rev-vdW-DF2 run on surface reaction CHCOH_ads → CCOH_ads + H_ads on single-crystal Ru(0001) finished: breaking C-H bond distance at the TS = 1.62 Å, magnitude of the imaginary frequency at the transition state in the rigid-slab approximation = 922 cm-1, total net Bader charge of the adsorbed species in the TS geometry = -0.66 e, ZPE correction to Ea,fwd = -0.14 eV